Computed values

formula, theory, remark, isochoric specific heat capacity from harmonic phonons at 500 K [J/(g K)], isochoric specific heat capacity from harmonic phonons at 600 K [J/(g K)]
amorphous Zr59Ti16B25, DFT (r2SCAN), a learned potential made the glass, 0.368, 0.374